Within RPBE//rev-vdW-DF2, the reaction Ru(acac)2(CO)2* → Ru(acac)2(CO)* + CO* on Ru(0001) precovered with 1.3 acac per nm² (1.59 nm² cell, acac: acetylacetonate) (remark: the reactant is unbound in this method, so this means little) is found to have an activation barrier from the adsorbed reactant of 0.30 eV.

An H on metal at an O vacancy holding one H (charge +1) in amorphous indium-zinc oxide (1:2 In:Zn) was studied in r²SCAN (remark: such values missed their lab check, which had only other elements; a learned potential made the glass; some sites include a lasting rearrangement of the glass), where its size of the quadrupole coupling C_Q of ²H (mean over 6 sites) equals 0.043 MHz, its size of the quadrupole coupling C_Q of ²H (lowest of 6 sites) equals 0.028 MHz, its size of the quadrupole coupling C_Q of ²H (highest of 6 sites) equals 0.054 MHz and its scatter (1σ) of the size of the quadrupole coupling C_Q of ²H (over 6 sites) equals 0.010 MHz.

the gas-phase dissociative electron attachment e⁻ + GaCl2(NMe3) → GaCl2⁻ + NMe3 was studied in B2GP-PLYP-D3(BJ)//ωB97X-D3(BJ) (remark: not checked against measurements), where its thermochemical threshold energy at 0 K equals -1.74 eV.

F at the Rh Σ11 (113) symmetric tilt GB with [1-10] tilt axis (fcc) (substituting for Rh 1.6 Å from the boundary plane, one solute atom per 0.84 nm²) was studied in r²SCAN (remark: this method missed its lab check), where its segregation energy from a substitutional site in bulk Rh (negative if bound) equals -0.14 eV.